DFT results

formula; space group; case; functional; remark; result
amorphous SiO2 between W(110) electrodes with 1.8 more O per nm²; -; "W atom (bonded to 1 O at 2.48 Å, 1 Si at 2.53 Å and 9 W at 2.74 to 3.27 Å; in the electrode's outer plane) in a stack"; LAK ΔSCF on r²SCAN geometries; "atoms' shifts narrowly missed their lab check; one small model of the interface; the stack has a lower, rebuilt form"; "core-level W 4f7/2 binding energy (from the Fermi level, calibrated to one measured line) 31.20 eV; core-level W 4f binding-energy shift (relative to the mean line inside the electrode) 0.02 eV"
monoclinic HfO2; -; point defect Li_{Hf}, net spin 0 μB at charge -1 and 1 μB at charge -2, in a metastable form at charge -2; HISS + one-dimensional multiphonon theory with HSE06 coupling; "one charge is never the lowest (negative U); one vibration describes it poorly; from an extrapolated curve; such values missed their lab check badly, and real capture can be far faster"; direct multiphonon capture cross-section at 300 K (electron capture at charge -1) 1.1e-18 cm²
NiAl; Pm-3m; antiphase boundary on (110), with a shift of 1/2[1-11], after sliding sideways from the ideal structure, under 2% tensile biaxial strain in the plane; r²SCAN; this method missed its lab check; fault energy 536 mJ/m²
InGaZnO4; P2/m; N on O's site, Ga and Zn ordered in rows, charge +1, spin 1, on the O site with 2 Ga and 2 Zn at a mean 1.99 Å, about Cs symmetry, nucleus: N with 1 Ga at 1.95 Å and 2 Zn at 2.04 to 2.05 Å, part of the defect and with the most spin; HSE06; this charge is never the stable one; net p spin on the atom (in its PAW sphere) 1.011 electrons
scission of the Si–N bond in a corner SiH-NH moiety of the Si4(NH)6 cage, a molecular model of silicon nitride with H substituents at the remaining corners, by H3PO4 in an aqueous medium; -; 3 further explicit waters, etchant at 1 mol/L, direct path with no adduct; ωB97M-V/SMD//B3LYP-D4; "this method missed its lab check; ωB97M-V's Si-N barriers are far below those from measured etch rates"; "Gibbs energy barrier at 25 °C (largest rise from the reactants or any minimum reached first) 15.6 kJ/mol; log10 of the Eyring rate per bond in s⁻¹ (25 °C, 1 mol/L of etchant) 10.1"
(0001) face of beta-Si3N4 bearing 6.0 NH2 and 6.0 NH species per square nanometre; -; "Ti atom (in C6H18N3Ti; bonded to 3 N, and to N of the surface) of the adsorbed product of the step N-H* + Ti(NMe2)4 → N-Ti(NMe2)3* + HNMe2, coverage 0.67 per nm²"; HSE06 ΔSCF on r²SCAN+rVV10 geometries; "not checked against measurements; the product may have lower forms; less sure, as electrons probably drifted into a level that the hole pulls down; less sure for a transition metal in a compound"; core-level Ti 2p3/2 binding-energy shift (relative to Ti bonded to 4 N in gaseous Ti(NMe2)4) -0.55 eV
gas-phase reaction MoCl5 + Si(OH)(CH3)(OSiH3)2 → Mo(OSi(CH3)(OSiH3)2)Cl4 + HCl; -; "second reactant: a molecular model of a silanol beside a methyl; surface modeled: a low-k organosilicate"; ωB97M-V//ωB97X-D3(BJ); not checked against measurements; activation enthalpy at 298 K (from separated reactants, doublet path) -12.2 kJ/mol
an isolated pair of neutral Cr and Fe atoms; -; lowest electronic state found, classical scattering by the repulsive part of the potential, by centre-of-mass energy; scalar-relativistic CCSD(T); "not checked against measurements; less sure, as one determinant describes the pair poorly"; "momentum-transfer cross section (at 100 eV) 2.84 Å²; momentum-transfer cross section (at 300 eV) 1.79 Å²; momentum-transfer cross section (at 1000 eV) 0.995 Å²; momentum-transfer cross section (at 3000 eV) 0.521 Å²"